{"compound": "Zn₂GeO₄", "space_group": "I4̄2d", "method": "r2SCAN", "calculated density [g cm⁻³]": 5.27, "energy relative to the most stable decomposition products [meV atom⁻¹]": 17, "E_coh [eV per atom]": 4.33, "observed": "Zn2GeO4 (hexagonal, R-3): density = 4.82 g/cm³"}
{"compound": "BaGa", "space_group": "Cmcm", "method": "r2SCAN", "calculated density [g cm⁻³]": 4.89, "E_coh [eV per atom]": 2.88, "N(E_F) [per eV per atom]": 0.831}
{"compound": "NbMoCN", "space_group": "P3m1", "method": "r2SCAN", "calculated density [g cm⁻³]": 8.37, "energy relative to the most stable decomposition products [meV atom⁻¹]": 90, "E_coh [eV per atom]": 6.78, "N(E_F) [per eV per atom]": 0.15}
{"compound": "BaTiS₃", "space_group": "Pnma", "method": "r2SCAN", "calculated density [g cm⁻³]": 4.17, "energy relative to the most stable decomposition products [meV atom⁻¹]": 54, "E_coh [eV per atom]": 5.01}
{"compound": "Nb₁₀O₂₃I₄", "space_group": "Cmm2", "method": "r²SCAN+rVV10", "calculated density [g cm⁻³]": 4.97, "energy relative to the most stable decomposition products [meV atom⁻¹]": 24}
{"compound": "half-Heusler HfRhSb", "method": "r2SCAN", "calculated density [g cm⁻³]": 10.89, "energy relative to the most stable decomposition products [meV atom⁻¹]": -299, "E_coh [eV per atom]": 5.84}
{"compound": "Ca₄LaN₃", "space_group": "R3̄m", "method": "r2SCAN", "calculated density [g cm⁻³]": 3.09, "energy relative to the most stable decomposition products [meV atom⁻¹]": 12, "E_coh [eV per atom]": 4.37, "N(E_F) [per eV per atom]": 0.20}
{"compound": "Sr₄Al₆O₁₃", "space_group": "I4̄3m", "method": "r²SCAN+rVV10", "calculated density [g cm⁻³]": 3.24, "energy relative to the most stable decomposition products [meV atom⁻¹]": 53, "E_coh [eV per atom]": 6.21}
{"compound": "In₂TeSe₂", "space_group": "P3m1", "method": "r2SCAN", "calculated density [g cm⁻³]": 5.55, "energy relative to the most stable decomposition products [meV atom⁻¹]": 34, "E_coh [eV per atom]": 3.01}
{"compound": "KGa₃Ge", "space_group": "I4mm", "method": "r2SCAN", "calculated density [g cm⁻³]": 4.92, "energy relative to the most stable decomposition products [meV atom⁻¹]": 33, "E_coh [eV per atom]": 2.84, "N(E_F) [per eV per atom]": 0.20}
{"compound": "LiCa4B3N6", "space_group": "Im-3m", "method": "r2SCAN", "calculated density [g cm⁻³]": 2.65, "energy relative to the most stable decomposition products [meV atom⁻¹]": -41, "E_coh [eV per atom]": 5.43, "observed": "density = 2.615 g/cm³ (cubic, X-ray density)"}
{"compound": "Mg2TaN3", "space_group": "C2/c", "method": "r2SCAN", "calculated density [g cm⁻³]": 6.14, "E_coh [eV per atom]": 5.61}
{"compound": "BiTaO₂F₄", "space_group": "I4̄m2", "method": "r2SCAN", "calculated density [g cm⁻³]": 7.53, "E_coh [eV per atom]": 5.26}
{"compound": "Ta₄PTe₄", "space_group": "Pbam", "method": "r²SCAN+rVV10", "calculated density [g cm⁻³]": 8.99, "energy relative to the most stable decomposition products [meV atom⁻¹]": 3, "E_coh [eV per atom]": 5.77, "N(E_F) [per eV per atom]": 0.26}
{"compound": "ordered W₀.₅Mo₀.₅Se₂", "space_group": "P6̄m2", "method": "r2SCAN", "calculated density [g cm⁻³]": 6.87, "energy relative to the most stable decomposition products [meV atom⁻¹]": 12, "E_coh [eV per atom]": 4.62}
{"compound": "SnWO₄", "space_group": "Pmmn", "method": "r2SCAN", "calculated density [g cm⁻³]": 5.36, "energy relative to the most stable decomposition products [meV atom⁻¹]": 47, "E_coh [eV per atom]": 5.74}